Simulation summary

With dielectric-dependent range-separated hybrid r²SCAN, we obtain for Nb on Mo's site beside Cl on S's site in free-standing monolayer 2H-MoS2 (remark: a charge is only barely stable; such values missed their lab check) a transition level above valence band (+1/0) of 0.10 eV, a transition level below conduction band (+1/0) of 2.65 eV and a transition level relative to the vacuum level (+1/0) of -6.56 eV.
Calculations on Gd on As's site in monoclinic As2Se3 (P21/c) (on the 4e site with 3 Se neighbours at a mean 2.42 Å) with G0W0@r²SCAN + r²SCAN+rVV10 relaxation energies (remark: not converged with the cell's size; not checked against measurements; 4f levels left out) yield a transition level above valence band (+2/0) of 0.39 eV.
Calculations on the (H_i–Zr_La) defect complex in hexagonal lanthanum(III) oxide (P-3m1) (global-minimum configuration found for each charge state) with r²SCAN (remark: not checked against measurements) yield a transition level above valence band (+2/0) of 2.60 eV, a pressure coefficient of the transition level's height above the valence band (+2/0) of -5 meV/GPa and a pressure coefficient of the transition level's depth below the conduction band (+2/0) of 7 meV/GPa.
Calculations on the (N_O–La_Zr) defect complex in zircon (ZrSiO4) (global-minimum configuration found for each charge state) with HSE06 (remark: the spin is unsure; the pair may not be bound; not checked against measurements) yield a transition level above valence band (0/-1) of 2.07 eV, a pressure coefficient of the transition level's height above the valence band (0/-1) of 0 meV/GPa and a pressure coefficient of the transition level's depth below the conduction band (0/-1) of 28 meV/GPa.